Computed values

tetragonal TiRh4Al5 (P4/mmm) / PET-OMAD-S (machine-learned potential) (remark: without LO-TO splitting) / highest optical phonon frequency at Γ: 385 cm⁻¹
rhombohedral BaCaIrGa (R3m), point defect Ga_Ir^{0}, 28-atom cell, μi = μi(pure element) / HSE06 (remark: doubtful: it includes the strain energy of another functional's geometry) / formation enthalpy: 0.41 eV
monoclinic potassium hexabromoosmate (K2OsBr6) (C2/m), (001) face, slab thickness = 17.8 Å / vdW-DF-C09 (remark: doubtful: it includes the strain energy of another functional's geometry) / surface energy per unit area: 0.21 J/m²
tetragonal Ti5NbCo4(110) surface (P4/mmm), slab thickness = 6.3 Å / r²SCAN (remark: doubtful) / net magnetization: 0.05 μB per atom
β-molybdenum disilicide (P6_222), point defect Hf_Mo, 1-in-9 replacement / PBEsol / energy of substitution: 0.25 eV
monoclinic TiAgIn (C2/m) / HSE06 / net magnetization: 0.40 μB per atom
orthorhombic HfTi2Cu4Si4 (Imm2) / SOGGA11 (remark: doubtful: it includes the strain energy of another functional's geometry) / ΔHf: -0.35 eV per atom
ScPdIn5 (P4/mmm), Ta substituting for Sc, 1 in 4 / HSE12 / mean density of states in a window of roughly ±0.4 eV centred on EF: 0.321 states/eV per atom